Within DFT (LDA), Rb₄HClBr₂ [P2/m] (remark: doubtful: it includes the strain energy of another functional's geometry) is found to have a heat of formation of -1.55 eV/atom.
Within PET-MAD-S 1.6+D3(BJ) (machine-learned potential), K2AlH5 [P4/mmm] is found to have a heat of formation of -0.30 eV/atom.
Within DFT (LDA), Cd₆Se₃Te₂S [P31m] is found to have a heat of formation of -0.49 eV/atom.
Within MS-PBEl, silver gallium ditelluride [I4̄2d] (remark: doubtful: it includes the strain energy of another functional's geometry) is found to have a heat of formation of -0.28 eV/atom. Measurements on it find a formation enthalpy of -140.2 kJ/mol, or -0.3633 eV/atom.
NaAgF2 [P63/mmc] was studied in hybrid DFT (HSE06), where its heat of formation equals -1.96 eV/atom.
Within hybrid DFT (HSE06), Cs₃FI₂ [P3̄m1] is found to have a heat of formation of -2.00 eV/atom.
Within r2SCAN+SOC, Ag₂PtF₆ [R3̄] is found to have a heat of formation of -1.45 eV/atom.
Within SevenNet-l3i5 (machine-learned potential), PtAgCu [P3m1] is found to have a heat of formation of 0.01 eV/atom.